Formula  Space group  Case  Functional  Remark  Result
bare CoSi2(111), ending in a Si-Co-Si trilayer  -  ordered monolayer of the thiol C12H26S (R-SH → RS* + ½ H2, R = dodecyl), 4.1 molecules per nm², 2 per cell  optB88-vdW on rev-vdW-DF2 geometries  not checked against measurements; noisy by about 0.05 eV  Φ_bare 5.32 eV
non-crystalline HfF4  -  ligand transfer F* + SOCl2 → Cl* + SOFCl, which hands Cl to a top Hf atom (originally bonded to 6 F), A = 1.39 nm² per surface cell  r²SCAN+rVV10  one site of one small amorphous model  transition-state Bader charge of the reacting F atom -0.70 e; transition-state Bader charge of the reacting Hf atom 2.85 e; transition-state Bader charge of the reacting S atom 1.99 e; transition-state Bader charge of the reacting Cl atom -0.62 e
dissociation of adsorbed MoI4 into adsorbed MoI3 and I on Cl-covered, Si-terminated tetragonal MoSi2(112) (8.1 Cl nm⁻²)  -  lateral cell area: 1.24 nm²  optB88-vdW//rev-vdW-DF2  the same calculation in rev-vdW-DF2 missed its lab check on clean surfaces' barriers; the layer has a lower arrangement that the search missed; the surface itself rearranges; the layer rearranges into a higher form than its reference, and a lower one may exist; may include a further rebuilding of the surface; no saddle, and the path may rise further  highest energy on the proposed pathway, relative to the vapour-phase reactant 1.28 eV
gas-phase protolysis transition state [WBr5···(CH3)3CNH2]‡ leading to W((CH3)3CNH)Br4 + HBr  -  S = 1/2 pathway  ωB97X-D3(BJ)  -  H-Br distance (forming bond) 1.51 Å; Mayer bond order between the bond-forming H and Br atoms 0.75
amorphous indium zinc oxide with an atomic In:Zn ratio of 1:5  -  O atom (bonded to 2 In and 2 Zn; 3.11 Å from the defect) at interstitial H (charge -1; as H on metal; nearest metals Zn at 1.6 Å, In at 1.9 Å, Zn at 2.2 Å, Zn at 3.1 Å and In at 3.2 Å)  LAK on r²SCAN geometries  such values missed their lab check; a learned potential made the glass; usually not the lowest form at this charge; includes a lasting rearrangement of the glass  C_Q(¹⁷O) 2.15 MHz
Mo2C  Pbcn  K substituting for Mo  RPBE on r²SCAN geometries  not checked against measurements  K impurity formation energy, referenced to bulk K and bulk Mo 6.08 eV
diamond cubic Si  Fd-3m  Au on Si's site next to interstitial Li, charge -1, spin 1/2, about C1 symmetry, nucleus: Au with 4 Si at 2.35 to 2.44 Å and 1 Li at 2.44 Å, part of the defect, 2.44 Å from the atom with the most spin  DD-PBE0 on HSE06 geometries  transition-metal guests' couplings missed their lab check; the orbital term is left out, and may be large  ¹⁹⁷Au isotropic hyperfine coupling constant -13.7 MHz; dipolar part T of the ¹⁹⁷Au hyperfine coupling (A∥ = a_iso + 2T) 16.6 MHz
rhenium diffusing through bulk molybdenum  -  -  DFT-r2SCAN  this method missed its lab check  sum of migration energy and any defect formation energy 4.57 eV
initially bare Al(110), then modified (added F: 1.1 per nm²)  -  recoil ejection of F from the surface, kick along the outward normal to the F atom, which has 1 F-Al bond to the surface and is outermost, 0.90 nm² cell at 0 K  RPBE on r²SCAN geometries  the same calculation in r2SCAN missed its lab check on differences between elements' cohesive energies  frozen-geometry removal energy E_rem of neutral F 5.24 eV
ferroelectric Pca2_1 Hf0.5Zr0.5O2(111) film sandwiched between Ru(0001) electrodes under short-circuit conditions  -  6 cation planes thick, ordered alloy, hcp Ru strained to fit the film, abrupt single-domain model, polarization counted from cubic fluorite, with Zr in place of all the outermost cations at its top interface, at the top electrode  TASK on r²SCAN+rVV10 geometries  the same calculation in r2SCAN+rVV10 missed its lab check; includes any change in the interface's bonding  n-type SBH difference between polarization states (away from minus toward the electrode) -0.29 eV
a-Si3N4 with 4.3 NH2/nm² and 4.3 NH/nm²  -  etch step (*N)2Si(OH)2 + H2O(g) → (*N)Si(OH)3 + *NH (H2O breaking the Si-N back bond, with a neighbouring group of the surface as the proton's relay; once the site has reacted with 1 H2O), Si site, starting coordination 2 O (1.65, 1.66 Å) + 2 N (1.74, 1.74 Å), rupture of the 1.74 Å bond, lateral cell area 1.16 nm²  HSE06-D3(BJ)//r²SCAN+rVV10  one patch of a glass that a learned potential made; one site of one small amorphous model; the surface is metastable, as it has a lower form  calculated HOMO–LUMO gap of the thin slab before the step, including surface states 4.32 eV; pre-reaction highest occupied energy level of the slab with respect to vacuum -5.19 eV; lowest unoccupied level of the slab relative to the vacuum level before reaction -0.87 eV
3C-SiC (F-43m) containing 1.5×10²¹ cm⁻³ of substitutional Se_C (3.12% of the C sublattice)  -  neutral dopants in a periodic supercell, undoped r2SCAN lattice parameters, without SOC  DFT-r2SCAN  the same calculation in HSE06 missed its lab check  calculated change in Eg with doping (host-like valence edge to host-like conduction edge) -0.106 eV
uncovered (111) face of In2O3 in its bixbyite form  -  N atom (bonded to 2 C, and to In of the surface) of intact adsorbed pyridine, at a coverage of 0.56/nm²  PBEsol ΔSCF on r²SCAN+rVV10 geometries  -  N 1s binding energy (referenced to the vacuum level of the adsorbate-free surface, calibrated to one measured line) 405.11 eV
amorphous InGaZnO_x (In/Ga/Zn molar ratio 3/1/1)  -  O atom (bonded to 1 In, 1 Ga and 1 Zn; 3.06 Å from the defect) at an O vacancy (charge 0; the missing O was bonded to 2 In and 1 Ga; nearest metals In at 1.6 Å, Ga at 1.7 Å, In at 2.2 Å, In at 3.1 Å and Zn at 3.5 Å)  DFT-r2SCAN  such values missed their lab check; a learned potential made the glass  C_Q(¹⁷O) 4.51 MHz; ηQ 0.66
HfO2  Pca21  Si on Hf's site next to a vacancy of O, charge -3, spin 1/2, on the O site with 3 Hf at a mean 2.10 Å, about C1 symmetry, nucleus: O with 3 Hf at 2.04 to 2.10 Å, 2.89 Å from the atom with the most spin  r²SCAN on HSE06 geometries  the electron may be partly the host's own  nuclear quadrupole coupling constant of ¹⁷O 1.79 MHz; net spin within the atom's Voronoi cell 0.037 electrons
adsorbed SiCl4 on the silicon-terminated (10-12) surface of NbSi2 already bearing 3.3 N(CH3)2 per square nanometer  -  lateral cell area: 1.53 nm²  optB88-vdW//rev-vdW-DF2  the same calculation in rev-vdW-DF2 missed its lab check on clean surfaces; the search may have missed a lower arrangement of the layer  adsorption energy ΔE_ads (exothermic negative) -0.63 eV; shift in adsorption energy vs. the clean surface (positive if weaker) -0.11 eV